Computed values

1. (101) surface of α-cristobalite SiO₂ with a single-silanol density of 4.9 nm⁻², surface O atom (bonded to Si, and to Sb of the adsorbate; 0.4 Å below the adsorbate-free surface's top heavy atom) beside the adsorbed product of the step O-SbBr2* + H2O → O-SbBr(OH)* + HBr (earlier: SbBr3 binds at O-H and loses Br as HBr), surface coverage 0.61 nm⁻²: r2SCAN ΔSCF on r2SCAN+rVV10 geometries (remark: its lab check passed, but had no case like this; the product may have lower forms) O 1s initial-state shift vs. the substrate line 0.13 eV